Simulation summary

chromium zirconium tantalum carbide (CrZrTaC3) [Imm2], sulfur replacing carbon (site 1 of 3), on 1 of 15 sublattice sites; DFT (LDA); average DOS within approximately ±0.4 eV of the Fermi level: 0.471 states/eV per atom; spin polarization P close to the Fermi level: 21.24 %; total spin moment ms of the cell: 7.122 Bohr magnetons; largest atomic spin magnetic moment: 1.795 Bohr magnetons
platinum gallium germanide (PtGaGe) [F-43m], (110) facet, d_slab = 6.3 Å; HSE12s+SOC; work function: 4.7 eV
intermetallic YLuAu6 [Pmm2]; DFT-PBEsol; average DOS within approximately ±0.4 eV of the Fermi level: 0.350 states/eV per atom; polycrystalline shear modulus in the Voigt-Reuss-Hill approximation: 37.11 GPa; E_VRH: 101.6 GPa; highest phonon frequency at q = 0 for the cell used in the calculation: 173.8 cm^-1; mixing energy relative to YAu3 and LuAu3 in the Pmmn structure: 1.291 meV per atom; isotropic Poisson ratio (VRH): 0.369
zirconium disulfide (ZrS2) [R-3m], ultrathin sheet, 4-layer stack; DFT (LDA); energy of cleavage: 0.2 J m⁻²
LaCu2Sb2Se2O4 [I4/mmm], cobalt replacing copper, on 1 of 8 sublattice sites; DFT (r2SCAN); average DOS within approximately ±0.4 eV of the Fermi level: 0.237 states/eV per atom; spin polarization P close to the Fermi level: 2.31 %; total spin moment ms of the cell: 2.644 Bohr magnetons; largest atomic spin magnetic moment: 2.196 Bohr magnetons
indium chromium oxide (InCrO3) [R-3], neutral hydrogen interstitial, 40-atom simulation cell; DFT-PBEsol (remark: doubtful: the moment doesn't fit the electron count, so bands are partly filled on this k-mesh); total spin moment ms of the cell: 23.53 Bohr magnetons; largest atomic spin magnetic moment: 2.485 Bohr magnetons
In2Ga2N3As [P3m1]; DFT-PBEsol; average DOS within approximately ±0.2 eV of the Fermi level: 0.068 states/eV per atom; polycrystalline shear modulus in the Voigt-Reuss-Hill approximation: 42.57 GPa; E_VRH: 113.8 GPa; stiffness matrix element C11: 172.3 GPa; stiffness matrix element C12: 90.87 GPa; stiffness matrix element C13: 75.43 GPa
intermetallic Ta3V2Pd [Cmmm]; hybrid DFT (HSE06); average DOS within approximately ±0.4 eV of the Fermi level: 0.675 states/eV per atom
In2Ga2P3As [Amm2], neutral oxygen interstitial, 32-atom supercell, referenced to the pure elements; optB86b-vdW (remark: doubtful: it includes the strain energy of another functional's geometry); formation energy E_f: -1.6 eV
intermetallic LaIrAl [Pnma], (010) facet, d_slab = 8.5 Å; r2SCAN+SOC; average DOS within approximately ±0.2 eV of the Fermi level: 0.557 states/eV per atom
AuGeAs2 [I-42d], neutral arsenic vacancy, 32-atom supercell, referenced to the pure elements; PET-OMat-S (machine-learned potential); formation energy E_f: 1.2 eV
Co4Pd3Mn2 [C2/m]; DFT-PBEsol; mean bond length at the Pd site for 12-fold coordination: 2.639 Å
intermetallic Hf3Ti2In3 [P63/mcm], (11-20) facet, d_slab = 8.2 Å; MS1; average DOS within approximately ±0.2 eV of the Fermi level: 1.441 states/eV per atom
scandium silicide (Sc5Si3) [P63/mcm], tantalum replacing scandium (8-fold site), on 1 of 30 sublattice sites; SOGGA; average DOS within approximately ±0.4 eV of the Fermi level: 0.719 states/eV per atom
intermetallic La2Pd2Pb [P4/mbm], aluminum replacing lead, on 1 of 6 sublattice sites; r2SCAN+SOC; average DOS within approximately ±0.4 eV of the Fermi level: 0.565 states/eV per atom
Fr2NaAsBr6 [Fm-3m]; GAM; ε∞ (isotropic average): 3.787; directionally averaged long-wavelength refractive index: 1.946; birefringence Δn (ne − no): 0.000
ScAl2 [P63/mmc], (10-10) surface, 9.2 Å film; DFT (r2SCAN); average DOS within approximately ±0.2 eV of the Fermi level: 0.716 states/eV per atom
indium aluminum arsenide (InAl2As3) [Cc], (010) facet, d_slab = 6.2 Å; hybrid DFT (HSE06); calculated min. direct gap: 1.197 eV
SrAs2O6 [P63/mcm], (10-11) facet, d_slab = 3.9 Å; DFT-PBEsol; ionization potential (IP): 7.7 eV
B2 RhGa, (110) facet, d_slab = 4.2 Å; DFT (r2SCAN); surface energy per unit area: 1.6 J m⁻²
intermetallic Ba2MgSn6 [P-3m1], (11-20) facet, d_slab = 10.4 Å; DFT (r2SCAN); mean nearest-neighbor separation: 3.083 Å; geometric slab thickness excluding atomic radii: 9.759 Å; min. internuclear distance: 2.950 Å
intermetallic Ti8Nb [I4/mmm], (001) facet, d_slab = 4.0 Å; DFT-PBEsol; average DOS within approximately ±0.2 eV of the Fermi level: 1.283 states/eV per atom
Mg2Zn4S5Se [P1]; DFT (r2SCAN); cell volume per atom: 21 Å³ per atom
CaMgBi2 [P4/nmm]; DFT (r2SCAN); cell volume per atom: 30 Å³ per atom